First-principles data

| Compound | System | Functional | Remark | Base-10 logarithm of the unimolecular rate constant from the adsorbed state in s⁻¹ at 250 °C | Decadic logarithm of the reaction probability per incident molecule at 250 °C |
|---|---|---|---|---|---|
| a-SiO2 (4.1 OH/nm²) | reaction [C4H9O3P]H* + Mo(NtBu)2(NMe2)2 → [C4H9O3P]Mo(NtBu)2(NMe2)* + HNMe2 (Mo(NtBu)2(NMe2)2 = bis(tert-butylimido)bis(dimethylamido)molybdenum) at a full inhibitor layer of butylphosphonic acid (bound by BuPO3H2 + OH* → PC4H10O3* + H2O; 3.4 per nm²), 10 Pa gas pressure, 1.45 nm² cell | transition-state theory on HSE06-D3(BJ)//r2SCAN+rVV10 | not checked against measurements; from a constrained structure, not a true saddle; one patch of a glass that a learned potential made; the slab has a lower form; with estimated vibrations | 7.9 | -5.3 |